r2SCAN predicts that Ni<sub>7</sub>Ti<sub>9</sub>O<sub>24</sub> (space group R3) (remark: the magnetic order is undecided) has a magnetic moment of 0.1 μ_B/atom.
r2SCAN gives the (001) surface of K2S2O7 (space group C2/c) a specific surface energy of 0.2 J/m².
r2SCAN gives Na<sub>3</sub>AgMo<sub>2</sub>O<sub>8</sub> (space group R-3m) an enthalpy of formation of -2.0 eV atom⁻¹.
HSE06 predicts that Ag15Ge2P15N32 (space group P1) has a calculated E<sub>g</sub> of 2.7 eV.
the study of adsorption in HSE06 (starting from r²SCAN's structures) predicts that the (10-14) surface of TiTaC2 (space group R-3m) has an E<sub>ad</sub> of O using HSE06 of 0.69 eV.
a fit to the RPA's screening (on r²SCAN's bands) predicts that wurtzite-derived cadmium germanium nitride has an inverse range of the dielectric screening of 1.39 Å⁻¹.
r2SCAN predicts that Mn<sub>9</sub>Cu<sub>2</sub>Al<sub>5</sub> (space group P4mm) has a largest atomic magnetic moment of 3.70 μB, a magnetisation μ<sub>0M</sub> of 0.00 T and a magnitude of the spin polarisation of the Fermi-level density of states of 0.00 %.
r2SCAN predicts that the (112) surface of scheelite strontium tungsten oxide has a specific surface energy of 0.6 J/m².
r²SCAN+rVV10 gives Rb<sub>2</sub>HfO<sub>3</sub> (space group Cmcm) a mass density of 5.81 g cm⁻³ and a cohesive energy (E<sub>coh</sub>) of 5.56 eV atom⁻¹.
r²SCAN+U predicts that the (010) surface of TaMoO<sub>4</sub> (space group Cmmm) has an IP of 5.6 eV.
r²SCAN+D4 predicts that the (133) surface of Sc<sub>2</sub>TaS<sub>6</sub> (space group P-31m) has a work function of 6.4 eV.
r²SCAN+rVV10 gives the (221) surface of Ba<sub>2</sub>PdH<sub>4</sub> (space group P2<sub>1</sub>/c) a specific surface energy of 0.7 J/m².
r²SCAN+U gives Mn2Cr5SbO12 (space group P-1) an enthalpy of formation of -2.2 eV atom⁻¹.
r2SCAN gives the (11-1) surface of TlCaB<sub>5</sub>O<sub>10</sub> (space group P2<sub>1</sub>/c) an IP of 6.2 eV.
r2SCAN predicts that eringaite (calcium scandium silicate) has a mass density of 3.52 g cm⁻³, a decomposition energy ΔE<sub>d</sub> (compound minus competing phases) of -41 meV per atom and a cohesive energy (E<sub>coh</sub>) of 6.58 eV atom⁻¹.
r2SCAN predicts that RaHfN<sub>2</sub> (space group P4/nmm) has a mass density of 9.58 g cm⁻³, a decomposition energy ΔE<sub>d</sub> (compound minus competing phases) of -124 meV per atom and a cohesive energy (E<sub>coh</sub>) of 5.81 eV atom⁻¹.
r2SCAN predicts that In<sub>8</sub>Ga<sub>6</sub>AlMoF<sub>32</sub> (space group P1) (remark: the magnetic order is undecided) has a largest atomic magnetic moment of 1.68 μB, a magnetisation μ<sub>0M</sub> of 0.05 T and an energy by which FM order is favored over the best competing order of 0.0 meV per magnetic atom.
HSEsol gives Ba<sub>6</sub>Zn<sub>6</sub>ZrS<sub>14</sub> (space group I4/mcm) an atomic volume of 24 Å^3/atom.
r2SCAN predicts that PrRhS<sub>3</sub> (space group Pnma) has a mass density of 5.72 g cm⁻³ and a decomposition energy ΔE<sub>d</sub> (compound minus competing phases) of 99 meV per atom.
r²SCAN+rVV10 gives HgS (space group I4132) a bulk modulus of 32 GPa. In experiments on HgS (cinnabar, P3121), the bulk modulus is 19.4 GPa (diamond-anvil powder XRD).
r2SCAN gives Be<sub>2</sub>HfN<sub>2</sub> (space group P6<sub>3</sub>/mmc) a shear modulus of 201 GPa and a tensile modulus of 472 GPa.
r2SCAN gives Ti11Si6Te2 (space group Cmce) an enthalpy of formation of -0.8 eV atom⁻¹.
r2SCAN gives Ag<sub>2</sub>Hg<sub>2</sub>SiSe<sub>3</sub>S<sub>2</sub> (space group C2) a calculated smallest direct gap of 0.64 eV.
r2SCAN gives NaHf<sub>2</sub>Al<sub>7</sub>Si (space group P4/nmm) a mass density of 5.08 g cm⁻³, a cohesive energy (E<sub>coh</sub>) of 4.32 eV atom⁻¹ and a DOS at the Fermi level of 0.222 per eV per atom.